Computed values

| crystal | space group | theory | result |
|---|---|---|---|
| Sr8Rh3IrO16 | No. 82 | r2SCAN meta-GGA | size of the spin moment per iridium atom with spin-orbit interaction included 0.42 μB |
| Cs2NbAt2Br4 | No. 139 | r²SCAN+rVV10 | size of the spin moment per niobium atom with spin-orbit interaction included 0.73 μB; net spin magnetisation including spin-orbit coupling 1.01 μB per formula unit |
| YAlIrO6 | No. 163 | r2SCAN meta-GGA | size of the spin moment per iridium atom with spin-orbit interaction included 1.04 μB; size of the spin moment per oxygen atom with spin-orbit interaction included 0.15 μB |
| IrP2O7 | No. 2 | r2SCAN meta-GGA | size of the spin moment per iridium atom with spin-orbit interaction included 0.24 μB |
| Sr4Hf3IrO12 | No. 2 | r2SCAN meta-GGA | size of the spin moment per iridium atom with spin-orbit interaction included 0.03 μB; net spin magnetisation including spin-orbit coupling 0.05 μB per formula unit |
| barium hexafluoroiridate(IV) (BaIrF6) | No. 148 | r2SCAN meta-GGA | size of the spin moment per iridium atom with spin-orbit interaction included 0.06 μB; net spin magnetisation including spin-orbit coupling 0.11 μB per formula unit |
| K3IrF7 | No. 8 | r2SCAN meta-GGA | size of the spin moment per iridium atom with spin-orbit interaction included 0.09 μB; net spin magnetisation including spin-orbit coupling 0.17 μB per formula unit |
| CsKIrF6 | No. 149 | r2SCAN meta-GGA | size of the spin moment per iridium atom with spin-orbit interaction included 0.08 μB; net spin magnetisation including spin-orbit coupling 0.16 μB per formula unit |
| CaIrF6 | No. 148 | r2SCAN meta-GGA | size of the spin moment per iridium atom with spin-orbit interaction included 0.09 μB; net spin magnetisation including spin-orbit coupling 0.17 μB per formula unit |
| IrH2F6 | No. 14 | r²SCAN+rVV10 | size of the spin moment per iridium atom with spin-orbit interaction included 0.24 μB; net spin magnetisation including spin-orbit coupling 0.23 μB per formula unit |
| In2NpI4Br2 | No. 12 | r²SCAN+rVV10 | size of the spin moment per neptunium atom with spin-orbit interaction included 2.86 μB; net spin magnetisation including spin-orbit coupling 2.89 μB per formula unit |
| KLi3Pa2S6 | No. 12 | r2SCAN meta-GGA | size of the spin moment per protactinium atom with spin-orbit interaction included 0.79 μB; net spin magnetisation including spin-orbit coupling 1.84 μB per formula unit |
| AgIr2O6 | No. 162 | r2SCAN meta-GGA | size of the spin moment per iridium atom with spin-orbit interaction included 0.39 μB |
| RbLiIrCl6 | No. 149 | r²SCAN+rVV10 | size of the spin moment per iridium atom with spin-orbit interaction included 0.05 μB; net spin magnetisation including spin-orbit coupling 0.10 μB per formula unit |
| GaIrO4 | No. 109 | r2SCAN meta-GGA | size of the spin moment per iridium atom with spin-orbit interaction included 0.38 μB |
| PdIr2F9 | No. 150 | r2SCAN meta-GGA | size of the spin moment per iridium atom with spin-orbit interaction included 0.06 μB |